First-principles data

Co3 Ir1 Ta2 (space group R$\bar{3}$m, no. 166) by WC => magnetic moment 0.34 μB/atom
Cu1 Gd1 Ge2 Mn1 (space group I$\bar{4}$m2, no. 119), -1.2% equibiaxial strain in (100) by r²SCAN => magnetic moment 2.17 μB/atom